- gaseous As(OH)⁺, doublet, cation of: hydroxoarsenic: ωB97X-D3(BJ) zero-point energy 0.335 eV
- gaseous CuCl(py)⁺, doublet, cation of: chloro(pyridine)copper: ωB97X-D3(BJ) zero-point energy 2.535 eV